Compound & Symmetry & System & Theory & Remark & Result \\
\hline
the aqueous cleavage of the Si-Si bond of Si(SiH3)F2-SiH3 (a cluster model of silicon) by HF & - & 6 further explicit waters, etchant at 1 mol/L, an alternative to the lowest path found, associative path & PBE0-D3(BJ)/SMD//B3LYP-D4 & this method missed its lab check & activation free energy at 25 °C (largest rise from the reactants or any earlier minimum) 84.4 kJ/mol \\
the aqueous oxidation of the Ge-Ge bond of GeH2F-GeH3 (a cluster model of germanium) by HO2⁻ & - & 3 further explicit waters, etchant at 1 mol/L, multistep oxidation & ωB97M-V/SMD//B3LYP-D4 & this method missed its lab check & E_elec(RC) rel. to isolated reactants -26.5 kJ/mol; electronic energy change from the isolated reactants to the first TS (germanium–oxygen bond formation and 2 hydrogen transfers) -18.8 kJ/mol; E_elec rel. to isolated reactants (INT, adduct) -74.2 kJ/mol; ΔE_elec of the product complex vs. separated reactants -447.2 kJ/mol \\
bare W(110) & - & bis(ethylbenzene)molybdenum adsorbed on a full inhibitor layer of acetylacetone (enol) (bound by Hacac → C5H7O2* + ½ H2; 2.7 per nm²), less one molecule per cell,, 1.48 nm² cell & transition-state theory on r²SCAN+rVV10 & not checked against measurements; with estimated vibrations & Ea(molecular desorption, 250 °C) in the Arrhenius rate law 1.31 eV; log10 of the pre-exponential factor for molecular desorption in s⁻¹ at 250 °C 19.9; log10 of the rate coefficient for molecular desorption in s⁻¹ at 150 °C 4.3; log10 of the rate coefficient for molecular desorption in s⁻¹ at 250 °C 7.3; log10 of the rate coefficient for molecular desorption in s⁻¹ at 350 °C 9.3 \\
hcp Ru(11-20) under a thin melt-quenched Ta layer & - & 26 atoms/nm² layer, averaged over 2 samples, 80 Å² surface cell & r2SCAN & a learned potential made the layer & mean Ru-Ta nearest-neighbour distance for bonds between added atoms and the substrate 2.85 Å \\
otherwise hydrogen-saturated 2×1 germanium (001) surface & - & band of the antisymmetric deformation of SiH3 bonded to Ge (4 modes per cell) at the reacting site after the step Si2H6(g) → SiH3* + SiH3* (at the two atoms of one dimer (bare Ge and bare Ge)), cell covering 2.6 square nanometres & rev-vdW-DF2 & the product may have lower forms & intensity-weighted mean harmonic frequency 903 1/cm \\
GeH4 adsorbate on monoclinic HfO2(001) bearing 7.6 bridging F per nm² from fluorination & - & undissociated, 0.95 molecules/nm² & ωB97M-V//r²SCAN+rVV10 & not checked against measurements; one of several forms of this termination; the surface is metastable, as it has a lower form & energy of adsorption, negative when adsorption is favorable -0.46 eV \\
Cu(111) slab, initially bare, with Cl surface coverage of 13.7 atoms per square nanometre & - & simulation cell with a 0.66 nm² cross-section parallel to the surface & r²SCAN+rVV10 & a rebuilt layer, which a real surface needn't reach & Bader charge averaged over added chlorine atoms that each bind 3 Cu and sit over 0.6 Å below one or more of those -0.55 e; avg. Cl-Cu bond length (added Cl bonded to 3 Cu, ≥1 of them over 0.6 Å above it) 2.338 Å \\
pristine (010) facet of Pnma NiSi (smallest lattice constant b) & - & Zn atom (bonded to 2 C, and to 2 Si and Ni of the surface) of intact adsorbed ZnMe2, surface coverage 0.89 nm⁻² & PBEsol ΔSCF on r²SCAN+rVV10 geometries & its lab check passed, but had no case like this; the thin slab distorts; the surface is metastable, as it has a lower form; its calibration, in a metal, may not carry over; at best metastable, as a reacted form is lower & Zn 2p3/2 binding energy (referenced to the Fermi level, calibrated to one measured line) 1021.17 eV \\
tetragonal Hf0.5Zr0.5O2 in P42/nmc with Al at 6.25% of the cation sites, compensating O vacancies at 1.56% and non-compensating O vacancies at 1.56% of the O sites & - & fully relaxed, single Hf15Zr15Al2O62 SQS & HSE06 on r²SCAN+rVV10 geometries & not checked against measurements & calculated E_gap (counting any defect levels) 2.2 eV \\
beta-Si3N4 & P63/m & interstitial Ir, net spin 0 μB at charge -1 and 1 μB at charge -2 & r2SCAN & one charge is never the lowest (negative U); such barriers missed their lab check, and real ones can be far lower & height of the crossing point above the initial-state minimum in the configuration coordinate diagram, electron capture at q = -1 0.16 eV \\
InGaZnO4 quenched into the amorphous state at 270 K ps⁻¹ & - & O atom (bonded to 2 In and 2 Zn; 3.41 Å from the defect) at interstitial H (charge +1; as a hydroxyl; nearest metals Zn at 2.5 Å, In at 2.8 Å, In at 2.8 Å, Ga at 3.0 Å and In at 3.1 Å) & LAK on r²SCAN geometries & such values missed their lab check; a learned potential made the glass & oxygen-17 quadrupolar coupling C_Q 2.60 MHz \\
amorphous TiO2 with 4.1 OH per nm² & - & HfCl4 adsorbed on a full inhibitor layer of trimethoxy(propyl)silane (bound by Si(nPr)(OMe)3 + H* → SiC5H13O2* + CH4O; 2.0 per nm²), 1.46 nm² cell & transition-state theory on ωB97M-V//r²SCAN+rVV10 & not checked against measurements; it binds more strongly between the inhibitors; one patch of a glass that a learned potential made; with estimated vibrations & Ea(molecular desorption, 250 °C) in the Arrhenius rate law 1.60 eV; log10 of the rate coefficient for molecular desorption in s⁻¹ at 150 °C -0.5; log10 of the rate coefficient for molecular desorption in s⁻¹ at 250 °C 3.2; log10 of the rate coefficient for molecular desorption in s⁻¹ at 350 °C 5.6 \\